{"formula": "BaSiTeO6", "sg": "P312", "xc": "r2SCAN shifted to the HSE06 gap", "index of refraction at 589 nm for light polarized perpendicular to the c-axis": 1.81, "refractive index nc at 589 nm": 1.77}
{"formula": "MoTm2SbO8", "sg": "Cmmm", "xc": "r2SCAN+U shifted to the HSE06 gap", "refractive index na at 589 nm": 2.40, "index of refraction for b-polarized light (589 nm)": 2.05, "refractive index nc at 589 nm": 2.34}
{"formula": "Ag3KSe2", "sg": "C2/m", "xc": "r2SCAN shifted to the HSE06 gap", "589 nm index of refraction with vibration direction approximately normal to (100)": 2.77, "index of refraction for b-polarized light (589 nm)": 2.86, "principal index of refraction at λ = 589 nm with vibration direction 9° from c": 3.08}
{"formula": "Tl3LaB4O12", "sg": "R32", "xc": "r2SCAN shifted to the HSE06 gap", "index of refraction at 589 nm for light polarized perpendicular to the c-axis": 2.00, "refractive index nc at 589 nm": 1.88}
{"formula": "WNb2NaO8", "sg": "P-1", "xc": "r2SCAN+U shifted to the HSE06 gap", "refractive index n at 30° from [100] (λ = 589 nm)": 2.11, "index of refraction at 589 nm along a principal axis tilted 26° from b": 2.22, "principal index of refraction at λ = 589 nm with vibration direction 17° from c": 2.64}
{"formula": "C16H13FN2O6", "sg": "P2_1", "xc": "r2SCAN+rVV10 shifted to the HSE06 gap", "principal index of refraction at λ = 589 nm with vibration direction 42° from c": 1.64, "index of refraction for b-polarized light (589 nm)": 1.78, "refractive index n at 29° from [100] (λ = 589 nm)": 1.86}
{"formula": "ZrK2I4Cl2", "sg": "C2/m", "xc": "r2SCAN+rVV10 shifted to the HSE06 gap", "refractive index n at 29° from [100] (λ = 589 nm)": 2.03, "principal index of refraction at λ = 589 nm with vibration direction 10° from c": 2.24, "index of refraction for b-polarized light (589 nm)": 2.26}
{"formula": "RhTl4SbCl12", "sg": "P4/mmm", "xc": "r2SCAN+rVV10 shifted to the HSE06 gap", "index of refraction at 589 nm for light polarized perpendicular to the c-axis": 2.28, "refractive index nc at 589 nm": 1.65}